Computed values

| Crystal | Symmetry | Case | Functional | Remark | Result |
|---|---|---|---|---|---|
| Mg$_6$SbAsN$_2$ | P4/mmm | - | r²SCAN+rVV10 | - | shear modulus G 75 GPa; Young modulus 176 GPa |
| TlCa2Mo2ReO12 | I41/a | - | r2SCAN | - | shear modulus G 25 GPa; Young modulus 65 GPa |
| WSi2N4 | R3m | C on N's site | a hydrogen-like model (on r²SCAN+rVV10's band mass) | a hydrogen-like estimate | E$_A$ − E$_V$ of the dopant 0.23 eV; trap depth of the deepest defect level, relative to the nearest band edge 0.23 eV |
| α-Co2P2O7 | P21/c | - | r²SCAN+U | - | D$_{calc}$ 3.98 g/cm³; energy relative to competing phases -14 meV/atom |